Q: What does HSE give for In substituting for Si in LaCu2GeSi (space group I4mm) (1 in 5)?
A: The energy of substitution is 0.76 eV.

Task: estimate the r²SCAN result for a substitutional nitrogen impurity at the carbon site in Ti2GaC (space group R3m) (1 in 7).
Answer: energy of substitution -1.99 eV

Q: What does PET-OMat-S (machine-learned potential) give for a substitutional manganese impurity at the copper site (next to 6 Cu and 6 Ir) in Ir3PtCu4 (space group C2/m) (1 in 16)?
A: The energy of substitution is -0.80 eV.

Q: What does HSE give for As substituting for Si (9-fold site) in MgRh6Si4 (space group P-6m2) (1 in 12) (remark: doubtful: it includes the strain energy of another functional's geometry)?
A: The energy of substitution is 0.90 eV.

Q: What does GGA-PBEsol give for Ag substituting for Zn in Sc4Ir2PdZn (space group R-3m) (1 in 4) (remark: doubtful)?
A: The energy of substitution is 0.22 eV.

Q: What does r²SCAN+SOC give for a substitutional hafnium impurity at the calcium site in SrCa2Pt9 (space group C2/m) (1 in 6) (remark: doubtful: it includes the strain energy of another functional's geometry)?
A: The energy of substitution is 0.69 eV.

Task: estimate the r²SCAN result for a substitutional nickel impurity at the copper site (4-fold site) in Ca2MgCu3As4 (space group P-4m2) (1 in 12).
Answer: energy of substitution 0.30 eV

Q: What does HSE give for a substitutional bismuth impurity at the tantalum site in hexagonal Ta2N (space group P-31m) (1 in 18)?
A: The energy of substitution is 5.59 eV.

Task: estimate the GGA-PBEsol result for a substitutional sulfur impurity at the selenium site (next to 1 Mo and 2 Ti) in a sheet of Ti2ZrMoSe8 (1 in 16).
Answer: energy of substitution -0.35 eV

Q: What does r²SCAN give for a substitutional nickel impurity at the germanium site in Sc3GeTe2 (space group C2/c) (1 in 6) (remark: doubtful)?
A: The energy of substitution is 2.12 eV.

Q: What does GGA-PBEsol give for Bi substituting for Te in Ag3VTe4 (space group P-43m) (1 in 16) (remark: doubtful)?
A: The energy of substitution is 1.32 eV.

Q: What does MACE-MPA-0 (machine-learned potential) give for Ag substituting for Cu in wurtzite-stannite Cu2ZnGeS4 (space group Pmn21) (1 in 8)?
A: The energy of substitution is 0.46 eV.

Task: estimate the HSE result for a substitutional molybdenum impurity at the tungsten site in VWCr2 (space group P4/mmm) (1 in 8).
Answer: energy of substitution 0.08 eV

Task: estimate the PET-OMat-S (machine-learned potential) result for a substitutional platinum impurity at the zinc site in wurtz-stannite Cu2ZnSiS4 (1 in 4).
Answer: energy of substitution 2.25 eV

Task: estimate the HSE result for a substitutional titanium impurity at the gallium site (site 1 of 2) in SrGa4O7 (space group C2/c) (1 in 8) (remark: doubtful: it includes the strain energy of another functional's geometry).
Answer: energy of substitution -2.47 eV

Task: estimate the GGA-PBEsol result for a substitutional tin impurity at the iron site in full-Heusler FeCo2Ga (1 in 8).
Answer: energy of substitution 0.96 eV

Q: What does HSE give for a substitutional strontium impurity at the bismuth site (site 2 of 2) in rhombohedral BaBiO3 (1 in 8) (remark: doubtful: it includes the strain energy of another functional's geometry)?
A: The energy of substitution is -2.92 eV.

Q: What does WC give for a substitutional nitrogen impurity at the carbon site in GeSiCSn (space group I212121) (1 in 8) (remark: doubtful: it includes the strain energy of another functional's geometry)?
A: The energy of substitution is -1.17 eV.

Task: estimate the GGA-PBEsol result for a substitutional cobalt impurity at the iridium site in Mg4IrZn (space group I4/mcm) (1 in 8).
Answer: energy of substitution 1.40 eV

Q: What does r²SCAN give for Mn substituting for Ir in La2IrGe3 (space group Fmmm) (1 in 4)?
A: The energy of substitution is 1.35 eV.

Q: What does SOGGA give for a substitutional germanium impurity at the aluminum site (next to 6 Al, 4 Co, 3 Ir and 1 Ni) in IrCo2NiAl4 (space group R-3m) (1 in 16) (remark: doubtful: it includes the strain energy of another functional's geometry)?
A: The energy of substitution is 0.92 eV.

Q: What does GGA-PBEsol give for a substitutional oxygen impurity at the fluorine site (3-fold site) in KCd2F5 (space group Immm) (1 in 20)?
A: The energy of substitution is 3.80 eV.

Q: What does HSE give for Cd substituting for Ga (14-fold site) in YRh4CuGa2 (space group P4/mmm) (1 in 8) (remark: doubtful: it includes the strain energy of another functional's geometry)?
A: The energy of substitution is 1.42 eV.

Q: What does mBEEF give for a substitutional palladium impurity at the magnesium site in MgSiO3 ilmenite (1 in 8) (remark: doubtful: it includes the strain energy of another functional's geometry)?
A: The energy of substitution is 6.61 eV.